We ran rev-vdW-DF2 on sulfur replacing oxygen (S_O) (site 2 of 2) in β-CuGaO2 (1/16 substitution) (remark: doubtful: it includes the strain energy of another functional's geometry) and found that its ΔE_sub is 1.70 eV.
When niobium replacing tungsten (Nb_W) in zirconium tungsten cobalt silicide ZrWCoSi2 (No. 119) (1/5 substitution) is calculated with PBEsol, the ΔE_sub is -0.54 eV.
When scandium replacing hafnium (Sc_Hf) (site 2 of 2) in hafnium tantalum niobium carbide Hf3Ta2NbC6 (No. 164) (1/9 substitution) is calculated with vdW-DF2 (remark: doubtful), the ΔE_sub is -0.06 eV.
When Pd substituting for Ni in Ti3Ni4Ge2Si2 (C2/m) (1 in 12) is calculated with r2SCAN+rVV10 (remark: doubtful: it includes the strain energy of another functional's geometry), the ΔE_sub is 0.35 eV.